{"formula": "HfVSe4", "sg": "#10", "case": "ultrathin sheet, 1 layer", "xc": "PBE+D3(BJ)", "E_vac − EF [eV]": 5.4}